## PtTaTiW [F-43m]
r²SCAN results
ρ(300 K): 30.9 uOhm cm

## Zr2S3Se [Pm]
rVV10 results
atomic volume: 23.9 Å^3/atom

## WTlOBr4 [C2/m]
HSE06 results
remark: doubtful: it includes the strain energy of another functional's geometry
ΔHf: -0.96 eV atom⁻¹

## LiGaSeS [I212121], +1.5% biaxial strain in the (001) plane
HSE06 results
computed lowest direct bandgap: 3.617 eV
strain-induced change in total energy: 1.328 meV/atom
mean biaxial stress (tension positive): 0.644 GPa

## Cd2Pb3S2Te3 [R3m]
PBEsol results
remark: without LO-TO splitting
highest-frequency Γ mode without LO–TO splitting: 258 1/cm

## BaCa4Sb4Sr3 [Amm2]
PBEsol results
ΔHf: -0.96 eV atom⁻¹

## Pd4Sn [Cmmm]
HSE06 results
D(E) averaged from about 0.2 eV below to about 0.2 eV above EF: 0.289 states/eV per atom
isotropic shear modulus μ (Hill approximation): 38.07 GPa
E_VRH: 104.7 GPa
Poisson's ratio (Voigt–Reuss–Hill average): 0.375
polycrystalline longitudinal elastic wave velocity vl: 4.281 km s⁻¹
aggregate shear-wave velocity VS: 1.915 km s⁻¹

## Mg3SSeTe [Cm]
PBEsol results
aggregate shear-wave velocity VS: 2.144 km s⁻¹
θD from elastic constants: 239.4 K

## BeHgZnSe3 [Imm2]
PBEsol+D3 results
ΔHf: -0.50 eV atom⁻¹

## C2Ta3 [P4/mbm]
PBEsol results
ΔHf: -0.22 eV atom⁻¹

## Be2Hg2Se3S [Pm]
optPBE-vdW results
hole eff. mass (directional harmonic avg.): 0.241 m0
isotropic shear modulus μ (Hill approximation): 24.70 GPa
E_VRH: 64.74 GPa
highest Gamma-point phonon wavenumber of the calculated cell: 529.2 1/cm
Poisson's ratio (Voigt–Reuss–Hill average): 0.310
polycrystalline longitudinal elastic wave velocity vl: 3.773 km s⁻¹

## Nb4NiRu [P2/m]
BLYP results
remark: doubtful: it includes the strain energy of another functional's geometry
alloy formation enthalpy from the I4/mmm parent compounds Nb2Ru and Nb2Ni: 81.45 meV/atom